Simulation summary

- the reaction Co(CO)4* → Co(CO)3* + CO* on Si-terminated CoSi2(111) precovered with 8.1 Cl per nm², 1.12 nm² cell: RPBE//rev-vdW-DF2 (remark: the surface itself rearranges) transition-state energy referenced to the vapour-phase reactant 1.56 eV
- surface step Al(CH3)2Cl(ads) → Al(CH3)Cl(ads) + CH3(ads) on Al/Co-terminated CoAl(110) with a preadsorbed CH3 coverage of 6.6 nm⁻², lateral cell area: 0.91 nm²: optB88-vdW//rev-vdW-DF2 (remark: the same calculation in rev-vdW-DF2 missed its lab check on clean surfaces' barriers; the barrier may be too high, as the path starts above the reactants' lowest state; the saddle has no imaginary mode on a rigid slab) transition-state energy referenced to the vapour-phase reactant 0.50 eV, ΔEa,app (covered − clean), with gas-phase reference states 1.78 eV
- reaction Ir(cod)(Cp)* → Ir(cyclo[CCHCHCHCH])(cod)* + H* on Ir(211) precovered with 7.7 O per nm², 1.82 nm² cell, cod: 1,5-cyclooctadiene: optB88-vdW//rev-vdW-DF2 (remark: the same calculation in rev-vdW-DF2 missed its lab check on clean surfaces' barriers; the barrier may be too low, as DFT didn't follow the whole path; any barrier to entering the layer is left out) transition-state energy referenced to the vapour-phase reactant -1.54 eV
- reaction AlH3(N(CH3)3)* → AlH2(N(CH3)3)* + H* on Mo(110) precovered with 3.6 N(CH3)2 per nm², lateral cell area: 1.12 nm²: rev-vdW-DF2 (remark: this method missed its lab check on clean surfaces' barriers; the layer rearranges into a higher form than its reference, and a lower one may exist) transition-state energy referenced to the vapour-phase reactant -2.21 eV, ΔEa,app (covered − clean), with gas-phase reference states 1.25 eV
- cleavage of HCOOH* into COOH* and H* on the (0001) face of ruthenium predosed with 1.9 chd per square nanometre, 1.59 nm² cell, chd: 1,3-cyclohexadiene: r2SCAN+rVV10//rev-vdW-DF2 (remark: the same calculation in rev-vdW-DF2 missed its lab check on clean surfaces' barriers; any barrier to entering the layer is left out) transition-state energy referenced to the vapour-phase reactant -0.70 eV
- step SiH3Cl* → SiH2Cl* + H* on O-precovered CsCl-type RuSi(110) (Ru/Si termination, 13.4 O nm⁻²), lateral cell area: 0.97 nm²: optB88-vdW//rev-vdW-DF2 (remark: the same calculation in rev-vdW-DF2 missed its lab check on clean surfaces' barriers; the layer has a lower arrangement that the search missed; the surface itself rearranges; counts from the reactant's rearranged layer; may include a further rebuilding of the surface) transition-state energy referenced to the vapour-phase reactant 1.23 eV
- the reaction SiH2I2* → SiHI2* + H* on Si-terminated NbSi2(10-12) precovered with 9.1 Cl per nm², 1.53 nm² cell: optB88-vdW//rev-vdW-DF2 (remark: the same calculation in rev-vdW-DF2 missed its lab check on clean surfaces' barriers; the layer has a lower arrangement that the search missed; the surface itself rearranges; counts from the reactant's rearranged layer; the top may be too high, as its layer is in a higher form than the reactant's; the search may have missed a lower arrangement of the layer; may include a further rebuilding of the surface) transition-state energy referenced to the vapour-phase reactant 1.33 eV
- the reaction Al(CH3CH(CH2)CH3)2(Cp)* → Al(CH3CH(CH2)CH3)(Cp)* + CH3CH(CH2)CH3* on Al/Cu-terminated η2-CuAl(001) (axes b < c < a): RPBE//rev-vdW-DF2 (remark: the top lies below the separated reactants or products) transition-state energy referenced to the vapour-phase reactant 0.35 eV
- reaction NiCp2* → Ni(Cp)* + (Cp)* on Ni/Si-terminated NiSi(111) precovered with 2.6 N(CH3)2 per nm², lateral cell area: 1.54 nm²: RPBE//rev-vdW-DF2 (remark: any barrier to entering the layer is left out; only an estimate, as no saddle converged) transition-state energy referenced to the vapour-phase reactant 2.28 eV
- the reaction HCOOH* → HCO* + OH* on Rh(111) precovered with 1.9 (Cp) per nm², 1.57 nm² cell: optB88-vdW//rev-vdW-DF2 (remark: the same calculation in rev-vdW-DF2 missed its lab check on clean surfaces' barriers; any barrier to entering the layer is left out) transition-state energy referenced to the vapour-phase reactant -0.42 eV
- the reaction SiH3Cl* → SiH3* + Cl* on Co/Si-terminated CoSi(100) precovered with 3.2 Me-amd per nm², 1.56 nm² cell, Me-amd: N,N'-dimethylacetamidinate: optB88-vdW//rev-vdW-DF2 (remark: the same calculation in rev-vdW-DF2 missed its lab check on clean surfaces' barriers; the layer has a lower arrangement that the search missed) transition-state energy referenced to the vapour-phase reactant 0.04 eV
- reaction NiCp(NO)* → Ni(cyclo[CCHCHCHCH])(NO)* + H* on Ni-terminated δ-Ni2Si(100) (axes b < a < c) precovered with 2.9 N(CH3)2 per nm², lateral cell area: 1.05 nm²: RPBE//rev-vdW-DF2 (remark: the surface itself rearranges) transition-state energy referenced to the vapour-phase reactant 0.82 eV, ΔEa,app (covered − clean), with gas-phase reference states 0.94 eV
- SiH3SiHSiH3–H bond-breaking step Si3H8* → SiH3SiHSiH3* + H* on Si-terminated Mo3Si(110) with 3.7 N(CH3)2 nm⁻² preadsorbed, lateral cell area: 1.35 nm²: RPBE//rev-vdW-DF2 (remark: the layer rearranges into a higher form than its reference, and a lower one may exist; the search may have missed a lower arrangement of the layer) transition-state energy referenced to the vapour-phase reactant -0.02 eV, ΔEa,app (covered − clean), with gas-phase reference states 0.39 eV
- reaction Ti(N(CH3)2)3(Cp)* → Ti(N(CH3)2)2(Cp)* + N(CH3)2* on Si-terminated C54-TiSi2(111) precovered with 13.2 H per nm², lateral cell area: 1.82 nm²: optB88-vdW//rev-vdW-DF2 (remark: the same calculation in rev-vdW-DF2 missed its lab check on clean surfaces' barriers; the surface itself rearranges; counts from the reactant's rearranged layer; the top may be too high, as its layer is in a higher form than the reactant's; the search may have missed a lower arrangement of the layer; may include a further rebuilding of the surface) transition-state energy referenced to the vapour-phase reactant 0.45 eV
- reaction Si2H6* → SiH3SiH2* + H* on Si-terminated MnP-type RhSi(011) (axes b < a < c) precovered with 4.4 CH2CHCH2 per nm², lateral cell area: 1.58 nm²: rev-vdW-DF2 (remark: this method missed its lab check on clean surfaces' barriers; the barrier may be too high, as the path starts above the reactants' lowest state; the layer rearranges into a higher form than its reference, and a lower one may exist; the saddle is mainly another motion than the bond's breaking) transition-state energy referenced to the vapour-phase reactant 0.75 eV
- reaction AlH3(N(CH3)3)* → AlH2(N(CH3)3)* + H* on Al-terminated θ-CuAl2(001) precovered with 6.2 I per nm², lateral cell area: 1.46 nm²: rev-vdW-DF2 (remark: this method missed its lab check on clean surfaces' barriers; any barrier to entering the layer is left out) transition-state energy referenced to the vapour-phase reactant -0.45 eV
- bond scission in SiBr2I2* yielding SiBrI2* + Br* on Si-terminated HfSi(210) (axes chosen so that b < c < a): optB88-vdW//rev-vdW-DF2 (remark: the same calculation in rev-vdW-DF2 missed its lab check; it probably has a faster way to split) transition-state energy referenced to the vapour-phase reactant -3.13 eV
- TiBr3–Br bond-breaking step TiBr4* → TiBr3* + Br* on Al-terminated Al3Ti(110) with 3.6 CH3CH(CH2)CH3 nm⁻² preadsorbed, lateral cell area: 1.4 nm²: r2SCAN+rVV10//rev-vdW-DF2 (remark: the same calculation in rev-vdW-DF2 missed its lab check on clean surfaces' barriers; the layer rearranges into a higher form than its reference, and a lower one may exist) transition-state energy referenced to the vapour-phase reactant 0.02 eV
- surface reaction SiH4_ad → SiH3_ad + H_ad on Si-terminated MoSi2(112) (tetragonal phase) in the presence of 8.1 coadsorbed Cl per nm², lateral cell area: 1.24 nm²: r2SCAN+rVV10//rev-vdW-DF2 (remark: the same calculation in rev-vdW-DF2 missed its lab check on clean surfaces' barriers; the layer has a lower arrangement that the search missed; the surface itself rearranges; the layer rearranges into a higher form than its reference, and a lower one may exist; may include a further rebuilding of the surface; a lower path, on which other bonds change too, may exist) transition-state energy referenced to the vapour-phase reactant 0.90 eV, ΔEa,app (covered − clean), with gas-phase reference states 0.73 eV
- the reaction SiH4* → SiH3* + H* on Si-terminated PtSi(011) (axes b < a < c) precovered with 10.1 F per nm², 1.58 nm² cell: RPBE//rev-vdW-DF2 (remark: the layer has a lower arrangement that the search missed; the surface itself rearranges; counts from the reactant's rearranged layer; the top may be too high, as its layer is in a higher form than the reactant's; may include a further rebuilding of the surface; the barrier may be too low, as DFT didn't follow the whole path) transition-state energy referenced to the vapour-phase reactant 1.66 eV
- the reaction SiH3CH3* → SiH2CH3* + H* on Si-terminated NiSi2(111) precovered with 15.6 Si per nm², 1.15 nm² cell: RPBE//rev-vdW-DF2 transition-state energy referenced to the vapour-phase reactant 1.16 eV, ΔEa,app (covered − clean), with gas-phase reference states 0.14 eV
- surface reaction WOCl4_ad → WOCl3_ad + Cl_ad on Si-terminated WSi2(112) (tetragonal phase) in the presence of 7.2 coadsorbed H per nm², lateral cell area: 1.24 nm²: optB88-vdW//rev-vdW-DF2 (remark: the same calculation in rev-vdW-DF2 missed its lab check on clean surfaces' barriers; the layer rearranges into a higher form than its reference, and a lower one may exist; any barrier to entering the layer is left out; DFT didn't follow the whole path) transition-state energy referenced to the vapour-phase reactant -0.86 eV
- the reaction HCl* → Cl* + H* on Si-terminated IrSi(011) (axes b < a < c) precovered with 5.1 OH per nm², 1.57 nm² cell: r2SCAN+rVV10//rev-vdW-DF2 (remark: the same calculation in rev-vdW-DF2 missed its lab check on clean surfaces' barriers; any barrier to entering the layer is left out) transition-state energy referenced to the vapour-phase reactant -0.36 eV
- Ta(CH3)3Cl2* → Ta(CH3)2Cl2* + CH3* on Al/Al3Ta(110) (Al-terminated substrate, 17.2 added Al/nm²), lateral cell area: 1.4 nm²: RPBE//rev-vdW-DF2 (remark: DFT didn't follow the whole path) transition-state energy referenced to the vapour-phase reactant 1.44 eV
- reaction Ni(dmap)2* → Ni(CH3N(CH3)CH2C(CH3)O)(dmap)* + H* on Al/Ni-terminated NiAl(110) precovered with 4.9 C2H5 per nm², 1.64 nm² cell, dmap: 1-dimethylamino-2-propoxide: RPBE//rev-vdW-DF2 (remark: the barrier may be too high, as the path starts above the reactants' lowest state) transition-state energy referenced to the vapour-phase reactant 2.75 eV
- reaction AlH(CH3)2* → Al(CH3)2* + H* on Al-terminated γ-TiAl(110) precovered with 8.8 Cl per nm², lateral cell area: 1.37 nm²: rev-vdW-DF2 (remark: this method missed its lab check on clean surfaces' barriers; the layer has a lower arrangement that the search missed; the surface itself rearranges; counts from the reactant's rearranged layer; the top may be too high, as its layer is in a higher form than the reactant's; the search may have missed a lower arrangement of the layer; may include a further rebuilding of the surface; the layer is metastable; any barrier to entering the layer is left out) transition-state energy referenced to the vapour-phase reactant -0.88 eV